Relaxed structures from a DFT study of these cases:
- N on O's site with added H near the interface of amorphous Al2O3 on amorphous InGaZnO4
- N on O's site near the interface of amorphous Al2O3 on amorphous InGaZnO4

They can include metastable forms and reference structures, such as a clean host or a free molecule. Learned potentials proposed many of the starting structures, and made any amorphous part.

A periodic cell (Al52Ga20HIn20NO157Zn20, charge +5, net moment 1 μB), relaxed in r2SCAN:
271
Lattice="11 0 0 0 11 0 0 0 25.6374" pbc="T T T"
In 2.461 3.866 0.317
O 7.474 9.272 0.277
O 0.388 10.02 0.315
Zn 3.41 0.6 0.683
Zn 6.405 10.724 0.788
O 5.934 7.071 0.938
In 9.431 9.323 0.861
In 3.557 7.411 1.05
O 5.692 3.036 1.144
Ga 5.565 4.983 1.102
In 10.855 6.132 1.063
O 9.213 4.373 1.222
O 3.76 5.321 1.172
O 1.369 7.72 1.3
Zn 10.832 3.136 1.542
O 3.461 9.82 1.516
O 10.893 1.237 1.592
O 2.87 2.228 1.614
Zn 1.583 9.701 1.881
O 9.313 7.359 2.155
O 0.772 4.668 2.301
O 5.99 0.195 2.598
Ga 6.069 2.094 2.649
O 9.003 10.366 2.632
H 1.428 7.246 2.766
O 6.382 5.184 2.87
Zn 8.229 4.274 2.955
In 6.381 7.298 3.023
O 4.273 7.639 3.008
Ga 10.433 0.429 3.174
O 7.788 2.332 3.158
Ga 2.991 2.08 3.421
In 4.374 9.819 3.447
N 9.423 7.463 3.499
O 0.616 9.892 3.574
O 1.298 7.009 3.742
O 4.769 2.55 3.899
Ga 1.544 4.896 3.943
O 3.036 0.336 3.957
O 8.309 7.291 4.145
In 7.567 10.576 4.146
Ga 10.991 8.301 4.298
O 6.183 9.004 4.322
O 1.834 3.067 4.394
Zn 5.242 4.81 4.575
Zn 3.183 7.145 4.613
O 10.314 1.445 4.655
O 9.062 4.403 4.682
O 3.327 5.259 4.696
Zn 8.105 2.53 5.096
Zn 2.03 10.319 5.187
O 3.398 8.881 5.258
O 6.809 0.919 5.599
Zn 10.682 3.293 5.553
O 8.949 10.061 5.649
Ga 5.356 2.071 5.667
O 6.383 3.652 5.662
O 0.774 4.96 5.682
O 5.961 6.37 5.964
O 10.977 8.221 6.062
In 7.903 5.28 6.166
In 2.575 3.899 6.374
In 5.308 8.417 6.372
In 10.069 0.585 6.639
O 3.788 2.092 6.586
O 9.204 2.552 6.758
O 1.035 10.652 6.783
Zn 0.268 6.36 6.875
O 4.878 10.466 6.918
In 9.046 8.45 7.013
O 1.033 2.628 7.229
O 9.354 6.366 7.301
Zn 2.194 1.06 7.523
O 7.112 8.742 7.638
O 1.738 7.266 7.675
In 6.799 10.916 7.652
O 3.975 4.374 7.825
Ga 1.051 8.99 7.824
Zn 5.598 5.414 7.858
O 7.433 4.668 8.123
O 8.744 0.351 8.311
O 6.126 1.876 8.372
O 4.548 8.248 8.379
Ga 4.418 2.654 8.499
In 8.059 2.687 8.544
O 10.354 8.911 8.646
Ga 4.134 10.17 8.621
O 3.432 1.054 9.034
Zn 3.016 7.262 9.034
O 2.36 9.605 9.035
In 0.403 2.871 9.233
Zn 8.954 5.56 9.203
O 0.362 0.82 9.554
O 9.56 3.692 9.643
O 5.585 6.149 9.626
O 5.775 10.348 9.641
In 6.306 8.165 9.681
O 1.932 3.867 10.046
O 8.17 7.199 10.175
Ga 9.951 7.907 10.191
O 4.663 3.306 10.298
O 10.799 6.325 10.265
In 9.563 0.193 10.364
Zn 2.071 10.953 10.409
Zn 6.075 1.184 10.486
O 7.97 1.639 10.535
Ga 4.561 5.162 10.819
O 3.081 6.548 10.774
Ga 3.061 2.853 11.21
O 9.782 9.362 11.305
In 1.204 5.318 11.503
O 2.207 1.354 11.72
In 9.065 2.955 11.783
O 3.139 9.547 11.805
O 5.696 8.619 11.949
Zn 7.426 6.367 11.955
Ga 4.103 7.593 12.005
O 5.154 1.266 12.176
O 10.956 3.639 12.207
O 3.184 4.357 12.258
O 5.366 6.062 12.285
O 10.056 1.025 12.416
O 8.045 4.64 12.4
Zn 4.798 10.41 12.439
Ga 0.834 1.271 12.936
Ga 9.697 8.933 13.095
O 8.15 7.84 13.18
O 0.445 8.241 13.315
Ga 2.138 9.168 13.331
O 3.143 7.468 13.523
O 0.76 5.545 13.579
Ga 5.922 2.009 13.652
O 7.8 2.197 13.687
Zn 4.332 4.924 13.651
Ga 6.536 8.505 13.751
O 1.302 10.761 13.903
O 5.855 3.799 14.01
Al 0.024 4.007 14.023
Al 7.671 4.134 14.061
O 6.119 10.265 14.07
O 0.83 2.448 14.306
Al 0.616 6.961 14.541
O 9.431 10.01 14.546
In 9.237 1.108 14.818
O 9.374 3.878 14.79
O 7.366 5.631 15.06
O 3.01 9.326 15.108
O 5.675 7.692 15.266
O 5.262 1.507 15.353
O 4.048 5.782 15.396
O 10.13 7.258 15.437
Al 3.535 7.599 15.351
Al 1.801 10.485 15.627
O 1.872 6.837 15.73
Al 6.088 10.981 15.686
O 2.995 3.463 15.772
Al 5.752 5.816 15.9
O 0.583 4.29 15.982
Al 8.607 6.526 15.993
Al 9.782 8.991 15.97
Al 1.34 2.546 16.051
Al 2.324 5.104 16.07
O 7.743 0.36 16.225
O 2.167 1.019 16.295
Al 4.538 2.831 16.375
O 8.179 8.276 16.376
O 0.366 9.684 16.403
O 10.456 1.928 16.483
Al 9.785 3.662 16.634
O 5.677 4.179 16.786
O 5.484 9.81 16.853
Al 6.508 8.302 16.958
O 8.04 2.876 17.212
O 8.91 5.222 17.171
O 3.859 7.72 17.285
O 6.595 6.465 17.416
Al 7.247 4.391 17.593
Al 7.843 1.225 17.767
O 2.329 5.277 17.838
O 2.64 10.182 17.756
O 4.212 1.97 17.877
Al 4.115 9.352 17.858
O 1.477 2.611 18.031
Al 2.556 1.069 18.118
Al 0.892 9.589 18.118
Al 2.673 6.91 18.34
O 10.312 3.625 18.498
Al 10.828 1.84 18.615
O 1.263 7.915 18.591
O 6.435 0.618 18.684
O 10.143 9.134 18.681
O 0.79 0.243 18.84
O 9.248 0.897 18.784
Al 1.171 4.285 18.776
O 6.76 8.567 18.75
Al 7.205 6.844 19.148
O 7.425 4.744 19.33
Al 9.406 5.026 19.34
O 8.952 6.808 19.333
Al 5.01 1.563 19.413
Al 10.642 7.501 19.413
O 0.19 5.684 19.534
O 4.539 9.379 19.657
Al 9.42 10.382 19.685
Al 6.352 10.044 19.773
O 3.303 0.909 19.873
O 3.533 6.74 19.881
O 2.175 4.109 20.285
O 0.436 1.99 20.433
O 5.834 2.866 20.436
O 5.998 6.452 20.407
O 7.934 10.207 20.556
Al 0.915 0.253 20.713
Al 6.104 4.681 20.746
Al 4.836 7.801 20.734
O 5.521 0.37 20.923
O 2.024 9.787 20.881
Al 3.705 10.499 20.938
Al 3 5.496 21.014
O 9.548 4.683 21.087
O 10.962 7.657 21.139
O 10.37 10.481 21.122
Al 1.426 2.986 21.43
Al 0.07 5.787 21.628
O 6.145 8.784 21.585
Al 6.45 1.706 21.689
O 4.424 4.708 21.786
Al 1.612 8.192 21.786
O 1.82 6.348 21.97
O 3.609 8.184 22.042
Al 7.608 9.529 22.14
O 8.141 2.107 22.199
Al 8.653 3.839 22.272
O 7.077 4.71 22.31
O 2.776 2.39 22.449
O 0.625 4.072 22.487
O 0.962 0.514 22.55
O 3.823 10.857 22.8
Al 4.166 3.344 22.889
Al 10.625 10.24 22.86
O 9.085 9.051 23.008
O 5.569 2.248 23.14
O 7.063 10.963 23.189
Al 2.45 0.854 23.297
O 10.292 6.034 23.266
O 0.797 8.917 23.344
Al 8.345 1.165 23.744
Al 6.625 5.702 23.69
Al 9.441 7.453 23.724
Al 4.127 7.99 23.676
Al 5.327 10.783 23.73
O 9.268 3.786 23.95
O 5.25 6.692 24.025
Al 0.006 4.368 24.071
O 9.901 0.428 24.217
O 7.756 7.009 24.182
O 5.323 9.145 24.402
O 4.07 3.44 24.652
O 2.803 8.021 24.829
O 2.058 0.746 24.972
Al 5.649 2.511 25.029
O 7.531 1.985 25.114
O 6.637 4.579 25.107
Al 6.499 7.95 25.104
Al 1.057 8.463 25.058
O 0.415 2.825 25.235
O 1.034 5.286 25.218
O 5.165 0.725 25.277
O 10.29 7.745 25.3
Al 0.324 0.955 25.429
Ga 8.251 3.674 25.464

A periodic cell (Al52Ga20HIn20NO157Zn20, charge +5, net moment 1 μB), relaxed in r2SCAN:
271
Lattice="11 0 0 0 11 0 0 0 25.6374" pbc="T T T"
In 2.454 3.862 0.338
O 7.475 9.27 0.314
O 0.425 10.06 0.28
In 9.466 9.395 0.602
Zn 3.398 0.613 0.693
Zn 6.302 10.668 0.763
O 5.976 7.05 0.929
In 3.551 7.408 1.035
Ga 5.582 5.003 1.104
O 1.431 7.808 1.144
O 5.722 3.047 1.152
O 3.774 5.324 1.157
In 0.059 6.23 1.206
O 9.132 4.269 1.278
Zn 10.767 3.131 1.524
O 3.485 9.837 1.504
O 10.827 1.21 1.596
O 2.865 2.228 1.633
Zn 1.603 9.641 1.881
O 9.383 7.41 2.113
O 0.773 4.586 2.298
O 5.959 0.194 2.575
Ga 6.023 2.095 2.654
O 9.061 10.274 2.685
O 6.381 5.181 2.887
Zn 8.194 4.206 2.981
In 6.41 7.317 3.018
O 4.317 7.651 2.976
Ga 10.591 0.43 3.224
H 9.281 9.462 3.185
O 7.737 2.171 3.282
Ga 2.948 2.095 3.447
In 4.354 9.819 3.447
N 9.446 7.583 3.452
O 0.621 9.82 3.562
O 1.319 6.853 3.7
O 2.983 0.334 3.95
O 4.736 2.531 3.909
Ga 1.501 4.945 3.967
O 8.352 7.284 4.097
In 7.457 10.771 4.183
Ga 0.172 8.116 4.277
O 6.204 9.059 4.308
O 1.809 3.098 4.42
Zn 3.123 7.142 4.488
Zn 5.223 4.881 4.59
O 10.399 1.422 4.686
O 9.02 4.379 4.697
O 3.329 5.254 4.748
Zn 8.032 2.594 5.197
O 3.387 8.863 5.222
Zn 2.029 10.3 5.213
Zn 10.695 3.267 5.571
O 8.885 10.129 5.59
O 6.733 0.982 5.716
Ga 5.293 2.135 5.689
O 6.332 3.699 5.683
O 0.729 4.946 5.737
O 5.974 6.408 5.955
O 10.944 8.253 6.034
In 7.893 5.333 6.163
In 2.55 3.942 6.403
In 5.275 8.429 6.36
O 3.746 2.12 6.62
In 10.052 0.574 6.657
O 9.203 2.538 6.773
O 1.024 10.652 6.798
Zn 0.232 6.382 6.881
In 9.014 8.495 6.948
O 4.818 10.463 6.934
O 1.02 2.63 7.253
O 9.318 6.416 7.298
Zn 2.181 1.07 7.525
O 7.089 8.765 7.622
O 1.703 7.281 7.679
In 6.742 10.927 7.691
Ga 1.02 8.998 7.837
O 3.961 4.391 7.86
Zn 5.596 5.405 7.862
O 7.435 4.665 8.107
O 8.71 0.351 8.318
O 6.096 1.889 8.438
O 4.527 8.235 8.379
Ga 4.381 2.664 8.534
In 8.046 2.683 8.557
O 10.31 8.93 8.62
Ga 4.097 10.154 8.641
Zn 2.987 7.258 9.03
O 3.404 1.051 9.05
O 2.328 9.594 9.062
In 0.382 2.877 9.246
Zn 8.934 5.568 9.197
O 0.332 0.826 9.572
O 9.538 3.701 9.649
O 5.597 6.141 9.632
In 6.292 8.161 9.67
O 5.743 10.341 9.655
O 1.915 3.876 10.053
O 10.788 6.34 10.248
O 8.155 7.203 10.172
Ga 9.928 7.917 10.165
O 4.634 3.314 10.329
In 9.538 0.191 10.374
Zn 2.05 10.97 10.408
Zn 6.052 1.202 10.495
O 7.959 1.637 10.552
Ga 4.547 5.171 10.818
O 3.076 6.551 10.771
Ga 3.028 2.87 11.237
O 9.78 9.36 11.302
In 1.185 5.334 11.501
O 2.194 1.355 11.729
In 9.055 2.958 11.79
O 3.145 9.541 11.812
Zn 7.411 6.367 11.949
Ga 4.096 7.6 12.005
O 5.699 8.613 11.951
O 5.146 1.265 12.187
O 10.947 3.642 12.202
O 3.15 4.372 12.278
O 5.354 6.062 12.286
O 10.042 1.025 12.448
O 8.032 4.642 12.402
Zn 4.804 10.406 12.439
Ga 0.828 1.264 12.948
Ga 9.697 8.922 13.091
O 8.152 7.83 13.179
O 0.447 8.241 13.314
Ga 2.14 9.167 13.335
O 3.139 7.462 13.526
O 0.744 5.551 13.575
Ga 5.915 2.014 13.656
O 7.791 2.203 13.69
Zn 4.323 4.927 13.652
Ga 6.539 8.5 13.75
O 1.302 10.757 13.911
O 5.846 3.803 14.019
Al 0.024 4.008 14.017
Al 7.667 4.134 14.063
O 6.126 10.26 14.069
O 0.845 2.458 14.299
Al 0.618 6.963 14.542
O 9.432 10.001 14.542
In 9.238 1.102 14.802
O 9.376 3.876 14.786
O 7.369 5.628 15.064
O 3.015 9.323 15.11
Al 3.537 7.596 15.35
O 5.679 7.688 15.267
O 5.265 1.503 15.356
O 4.049 5.781 15.401
O 10.134 7.257 15.439
Al 1.806 10.482 15.633
O 1.874 6.835 15.731
Al 6.096 10.978 15.682
O 3 3.462 15.773
Al 5.755 5.811 15.9
Al 1.344 2.545 16.046
O 0.586 4.29 15.981
Al 8.612 6.524 15.992
Al 9.785 8.989 15.968
Al 2.328 5.101 16.069
O 7.75 0.358 16.22
O 2.172 1.019 16.293
Al 4.543 2.831 16.373
O 8.183 8.273 16.377
O 0.369 9.681 16.405
O 10.461 1.924 16.474
Al 9.791 3.659 16.628
O 5.682 4.176 16.79
O 5.491 9.809 16.851
Al 6.512 8.297 16.955
O 8.047 2.875 17.206
O 8.918 5.22 17.17
O 3.864 7.719 17.282
O 6.601 6.461 17.416
Al 7.255 4.389 17.589
Al 7.851 1.224 17.759
O 2.336 5.272 17.837
Al 4.119 9.352 17.85
O 2.643 10.181 17.751
O 4.218 1.969 17.875
O 1.484 2.607 18.031
Al 2.564 1.069 18.115
Al 0.897 9.587 18.119
Al 2.679 6.905 18.335
O 10.319 3.62 18.493
Al 10.834 1.838 18.611
O 1.273 7.915 18.595
O 6.444 0.617 18.68
O 6.766 8.562 18.748
O 10.149 9.129 18.681
O 0.793 0.241 18.841
O 9.253 0.894 18.781
Al 1.177 4.28 18.773
Al 7.217 6.84 19.142
O 7.439 4.736 19.326
Al 9.415 5.02 19.336
O 8.961 6.802 19.336
Al 5.017 1.56 19.408
Al 10.65 7.497 19.412
O 0.199 5.682 19.527
O 4.55 9.379 19.646
Al 9.427 10.379 19.679
Al 6.362 10.046 19.761
O 3.315 0.902 19.866
O 3.55 6.73 19.869
O 2.176 4.108 20.287
O 0.44 1.989 20.434
O 5.845 2.862 20.428
O 6.01 6.444 20.4
O 7.942 10.196 20.551
Al 0.918 0.255 20.712
Al 6.119 4.674 20.739
Al 4.853 7.797 20.712
O 5.534 0.364 20.921
O 2.027 9.792 20.875
Al 3.712 10.49 20.931
Al 3.017 5.489 21.007
O 9.574 4.666 21.08
O 10.973 7.651 21.137
O 10.373 10.479 21.12
Al 1.428 2.986 21.436
Al 0.092 5.775 21.617
O 6.156 8.768 21.588
Al 6.462 1.706 21.68
O 4.437 4.7 21.785
Al 1.631 8.188 21.771
O 1.839 6.345 21.958
O 3.628 8.193 22.01
Al 7.616 9.521 22.135
O 8.154 2.106 22.196
Al 8.674 3.837 22.272
O 7.097 4.706 22.296
O 2.787 2.377 22.431
O 0.643 4.064 22.512
O 0.953 0.518 22.56
O 3.825 10.846 22.794
Al 4.167 3.337 22.89
Al 10.637 10.227 22.85
O 9.095 9.042 23.018
O 5.57 2.234 23.132
O 10.313 6.017 23.247
O 7.076 10.962 23.176
Al 2.455 0.852 23.29
O 0.828 8.923 23.318
Al 4.188 8.02 23.634
Al 8.343 1.164 23.738
Al 6.652 5.694 23.678
Al 9.471 7.429 23.712
Al 5.337 10.812 23.712
O 9.267 3.795 23.959
O 5.3 6.718 24.001
Al 0.004 4.391 24.09
O 9.88 0.389 24.245
O 7.792 6.992 24.187
O 5.378 9.169 24.394
O 4.063 3.426 24.654
O 2.874 8.039 24.772
O 2.073 0.782 24.966
Al 5.653 2.523 25.026
Al 1.124 8.457 25.018
O 7.522 1.973 25.099
O 6.618 4.558 25.082
Al 6.521 7.93 25.091
O 0.395 2.817 25.245
O 5.148 0.738 25.265
O 1.031 5.287 25.253
O 10.34 7.746 25.257
Al 0.341 0.965 25.428
Ga 8.236 3.66 25.464

A periodic cell (Al52Ga20HIn20NO157Zn20, charge +5, net moment 1 μB), relaxed in r2SCAN:
271
Lattice="11 0 0 0 11 0 0 0 25.6374" pbc="T T T"
In 2.456 3.871 0.349
O 7.471 9.263 0.325
O 0.353 10.062 0.313
Zn 3.395 0.601 0.687
Zn 6.381 10.725 0.729
O 6.01 7.028 0.931
In 9.434 9.311 0.895
O 5.732 3.08 1.142
Ga 5.589 5.039 1.097
In 10.988 6.201 1.146
In 3.481 7.415 1.074
O 3.772 5.339 1.178
O 1.359 7.806 1.182
O 9.149 4.294 1.265
Zn 10.783 3.136 1.528
O 3.426 9.842 1.539
O 10.911 1.238 1.643
O 2.905 2.233 1.629
Zn 1.547 9.676 1.889
O 9.306 7.321 2.171
O 0.775 4.615 2.282
O 5.934 0.22 2.536
Ga 6.034 2.113 2.628
O 9.042 10.337 2.713
O 6.418 5.195 2.889
Zn 8.211 4.194 2.983
In 6.461 7.339 2.999
O 4.361 7.667 2.963
Ga 10.479 0.425 3.221
O 7.747 2.193 3.261
Ga 2.969 2.09 3.439
In 4.375 9.832 3.437
N 9.462 7.396 3.511
O 0.61 9.809 3.61
O 1.4 6.861 3.732
O 4.762 2.564 3.895
Ga 1.531 4.962 3.932
O 3.043 0.358 4.02
In 7.502 10.744 4.049
O 8.35 7.282 4.185
Ga 0.167 8.061 4.231
O 6.227 9.075 4.313
O 1.801 3.101 4.384
Zn 3.201 7.127 4.485
Zn 5.28 4.849 4.553
O 9.091 4.328 4.692
O 3.383 5.231 4.71
O 10.32 1.36 4.767
Zn 1.991 10.222 5.122
Zn 8.182 2.495 5.185
O 3.419 8.85 5.221
H 9.714 9.83 5.171
Zn 10.774 3.234 5.478
Ga 5.399 2.128 5.634
O 6.436 3.677 5.642
O 6.795 0.905 5.665
O 0.769 4.957 5.72
O 8.961 10.145 5.69
O 5.978 6.401 5.981
O 10.877 8.27 5.996
In 7.928 5.304 6.129
In 2.6 3.984 6.352
In 5.263 8.437 6.369
O 3.845 2.197 6.561
Zn 0.253 6.404 6.83
O 1.105 10.623 6.777
O 9.248 2.57 6.869
In 10.236 0.705 6.963
O 4.761 10.47 6.979
In 9.014 8.454 7.106
O 1.082 2.593 7.15
Zn 2.374 1.059 7.262
O 9.352 6.382 7.31
O 1.742 7.291 7.636
O 7.065 8.775 7.625
In 6.682 10.947 7.697
Zn 5.596 5.463 7.83
Ga 1.078 8.997 7.841
O 3.94 4.447 7.874
O 7.419 4.703 8.086
O 8.647 0.234 8.313
O 6.078 1.919 8.4
O 4.506 8.232 8.412
Ga 4.375 2.712 8.51
In 8.002 2.747 8.57
O 10.38 8.922 8.655
Ga 4.071 10.133 8.705
O 3.366 1.111 8.97
Zn 3.004 7.147 9.013
In 0.371 3.011 9.09
O 2.294 9.643 9.118
O 0.126 0.923 9.23
Zn 8.904 5.596 9.195
O 9.537 3.756 9.645
O 5.631 6.137 9.63
In 6.289 8.166 9.708
O 5.713 10.364 9.685
O 1.898 3.88 10.033
Zn 1.842 0.223 10.095
O 8.195 7.226 10.164
Ga 9.988 7.912 10.22
In 9.474 0.192 10.334
O 4.629 3.307 10.326
O 10.86 6.353 10.276
Zn 6.02 1.249 10.499
O 7.924 1.694 10.51
Ga 4.583 5.163 10.814
O 3.11 6.499 10.774
Ga 3.002 2.862 11.211
O 9.796 9.38 11.304
In 1.207 5.324 11.546
O 2.106 1.339 11.601
In 9.085 2.967 11.763
O 5.787 8.555 11.948
O 3.269 9.41 11.855
Zn 7.434 6.379 11.976
Ga 4.115 7.59 12.029
O 10.081 1.021 12.245
O 5.132 1.25 12.199
O 10.961 3.644 12.23
O 3.116 4.312 12.311
O 5.363 6.025 12.295
O 8.053 4.642 12.4
Zn 4.853 10.373 12.425
Ga 0.81 1.229 12.908
Ga 9.723 8.957 13.101
O 8.199 7.834 13.203
O 0.455 8.238 13.327
Ga 2.171 9.129 13.317
O 3.135 7.38 13.541
O 0.723 5.542 13.611
Ga 5.931 1.992 13.658
O 7.818 2.171 13.672
Zn 4.317 4.902 13.653
Ga 6.577 8.49 13.771
O 1.348 10.743 13.861
O 5.863 3.783 14.005
Al 0.012 3.987 14.042
Al 7.673 4.127 14.057
O 6.15 10.25 14.075
O 0.738 2.371 14.315
O 9.455 10.052 14.546
Al 0.615 6.963 14.565
O 9.36 3.84 14.811
In 9.22 1.144 14.899
O 7.373 5.628 15.05
O 3.008 9.29 15.099
O 5.677 7.673 15.262
O 5.27 1.494 15.356
O 4.051 5.752 15.414
Al 3.533 7.566 15.354
O 10.132 7.27 15.462
Al 1.809 10.468 15.604
Al 6.091 10.966 15.692
O 2.987 3.436 15.755
O 1.87 6.814 15.753
Al 5.759 5.801 15.896
O 0.582 4.261 15.969
Al 8.601 6.533 15.998
Al 9.777 9.006 15.973
Al 1.33 2.52 16.053
Al 2.327 5.08 16.073
O 7.739 0.351 16.255
O 2.163 1 16.286
Al 4.536 2.817 16.374
O 8.164 8.291 16.353
O 0.371 9.687 16.391
O 10.456 1.921 16.533
Al 9.786 3.662 16.657
O 5.684 4.163 16.783
O 5.476 9.797 16.848
Al 6.5 8.292 16.959
O 8.041 2.866 17.229
O 8.91 5.218 17.166
O 3.865 7.704 17.287
O 6.609 6.454 17.408
Al 7.25 4.385 17.598
Al 7.829 1.22 17.799
O 2.332 5.254 17.841
O 2.642 10.172 17.752
O 4.207 1.958 17.875
Al 4.113 9.338 17.861
O 1.481 2.602 18.03
Al 2.552 1.055 18.117
Al 0.895 9.586 18.109
Al 2.667 6.895 18.334
O 10.315 3.626 18.508
Al 10.825 1.833 18.616
O 1.262 7.911 18.579
O 6.421 0.604 18.695
O 6.755 8.557 18.747
O 10.141 9.132 18.666
O 0.791 0.237 18.836
O 9.243 0.893 18.799
Al 1.173 4.273 18.789
Al 7.207 6.838 19.149
O 7.431 4.743 19.332
O 8.955 6.808 19.328
Al 4.999 1.554 19.417
Al 9.413 5.029 19.351
Al 10.648 7.498 19.408
O 0.195 5.684 19.529
O 4.535 9.373 19.656
Al 9.422 10.372 19.686
Al 6.347 10.027 19.791
O 3.297 0.898 19.872
O 3.523 6.734 19.88
O 2.166 4.105 20.301
O 0.434 1.988 20.43
O 5.828 2.864 20.426
O 5.989 6.446 20.397
O 7.936 10.203 20.556
Al 0.917 0.25 20.711
Al 6.098 4.676 20.743
Al 4.829 7.795 20.727
O 5.514 0.368 20.933
O 2.02 9.781 20.879
Al 3.699 10.489 20.944
Al 2.994 5.494 21.021
O 9.556 4.693 21.096
O 10.966 7.655 21.134
O 10.374 10.475 21.119
Al 1.41 2.982 21.447
Al 0.072 5.792 21.643
O 6.15 8.784 21.561
Al 6.445 1.712 21.687
O 4.421 4.708 21.789
Al 1.611 8.195 21.792
O 1.822 6.351 21.979
O 3.618 8.192 22.037
Al 7.608 9.529 22.142
O 8.136 2.119 22.195
Al 8.653 3.849 22.277
O 7.077 4.717 22.295
O 0.96 0.519 22.544
O 2.77 2.39 22.452
O 0.618 4.072 22.508
O 3.812 10.855 22.804
Al 4.152 3.35 22.898
Al 10.619 10.25 22.862
O 9.084 9.056 23.01
O 5.559 2.257 23.134
O 7.06 10.973 23.178
Al 2.442 0.858 23.304
O 10.302 6.046 23.277
O 0.793 8.928 23.34
Al 8.342 1.173 23.736
Al 6.626 5.709 23.674
Al 9.445 7.461 23.741
Al 4.147 8.014 23.673
Al 5.323 10.808 23.72
O 9.257 3.804 23.957
O 5.261 6.71 24.02
Al 10.997 4.383 24.093
O 9.896 0.444 24.203
O 7.758 7.013 24.166
O 5.357 9.166 24.397
O 4.054 3.443 24.661
O 2.828 8.061 24.812
O 2.046 0.757 24.977
Al 5.647 2.541 25.022
O 7.519 1.976 25.106
O 6.617 4.565 25.07
Al 6.512 7.944 25.104
Al 1.062 8.489 25.054
O 0.389 2.819 25.249
O 1.039 5.286 25.237
O 5.144 0.75 25.265
O 10.275 7.759 25.312
Al 0.311 0.955 25.444
Ga 8.23 3.669 25.464
